Task: estimate the AM05 result for cubic WBaSe₃ (Pm-3m).
Answer: formation energy per atom -0.7 eV per atom

Task: estimate the DFT-r2SCAN result for tetragonal CdCu₂SiSe₄ (I-42m).
Answer: energy at which optical absorption first reaches 10 per micrometre 2.073 eV, optical reflectance for 589 nm light 29.22 %, n at 589 nm 3.269, absorption index k at 589 nm 0.502, n at 193 nm 2.160 and absorption index k at 193 nm 1.788

Q: What does DFT-HSE06 give for tetragonal CuPd₂Hf (P4/mmm)?
A: The near-Fermi-level density of states (DOS, window half-width ≈ 0.2 eV) is 0.213 states/eV per atom and the average band velocity magnitude at EF is 9.283 10⁵ m/s.

Task: estimate the WC result for tetragonal zirconium silicon sulfide (P4/nmm) ((110)-plane biaxial strain: -3%).
Answer: elastic strain energy 34.93 meV atom⁻¹ and mean biaxial stress (tension positive) -11.91 GPa